Task: estimate the HISS result for BiSbSeTe2 (Cm, No. 8).
Answer: mean electron effective mass 0.11 m_e

Task: estimate the BLYP result for the (110) surface plane of Zr2MnCu (P4/mmm, No. 123) (9.0 Å film).
Answer: work function 3.66 eV

Q: What does DFT (PBEsol) give for the point defect H_F in K2TlGaF6 (R-3, No. 148) (1 in 18)?
A: The substitution energy is 4.13 eV.

Task: estimate the DFT-LDA result for ordered In0.2Ga0.8P (R3m, No. 160) (remark: doubtful: it includes the strain energy of another functional's geometry).
Answer: formation energy -0.35 eV/atom

Q: What does DFT (PBEsol) give for the neutral point defect V_Au (site 2 of 3) in Sr2Au4ZnGe3 (P-4m2, No. 115) (30-atom cell, from the pure elements)?
A: The formation energy is 0.97 eV.

Q: What does DFT (PBEsol) give for the (11-20) surface plane of MnCo3 (P-6m2, No. 187) (6.1 Å film) (remark: doubtful: the cells may differ in a second way, such as a distortion that only some of them made, so their differences needn't come from the stated change)?
A: The net magnetic moment is 2.00 μB/atom.

Q: What does SCAN+rVV10 give for the (100) surface plane of UAsTe (P4/nmm, No. 129) (4.1 Å film)?
A: The net magnetic moment is 0.33 μB/atom.

Task: estimate the BEEF-vdW result for the (010) surface plane of ZrTiMo2C4 (C2/m, No. 12) (7.7 Å film).
Answer: work function 4.02 eV

Q: What does DFT-LDA give for Ru3Ga2Al (Cmmm, No. 65) (remark: doubtful: it includes the strain energy of another functional's geometry)?
A: The formation energy is -0.41 eV/atom.

Task: estimate the optB88-vdW result for Ti2TaNbAl10Hg2 (Pmm2) (far pair) (remark: doubtful: it includes the strain energy of another functional's geometry).
Answer: interaction energy of the pair (negative for attraction) -0.784 eV

Task: estimate the BLYP result for the neutral point defect V_Bi in YCd2BiO6 (R3, No. 146) (40-atom cell).
Answer: net spin moment of the cell 5.002 μB and largest spin moment on one atom 0.613 μB

Q: What does SOGGA give for the (100) surface plane of ScZrSi (P4/nmm, No. 129) (12.0 Å film)?
A: The work function is 3.36 eV.

Q: What does hybrid DFT (HSE06) give for the (10-10) surface plane of MgYAl4 (P-3m1, No. 164) (9.5 Å film) (remark: doubtful)?
A: The work function is 3.40 eV.

Q: What does DFT (PBEsol) give for Cd2Sn2BiSb3 (C2, No. 5)?
A: The energy of mixing from CdSnBi2 and CdSnSb2 in the I-42d structure is -0.013 meV/atom.

Q: What does DFT-LDA give for Ti2SnS2SeTe3 (P1)?
A: The density of states within about 0.4 eV of the Fermi level is 0.456 states/eV per atom.

Q: What does r²SCAN+rVV10 give for the (110) surface plane of VCr2Mn (F-43m, No. 216) (4.0 Å film) (remark: doubtful)?
A: The calculated band gap is 0.00 eV.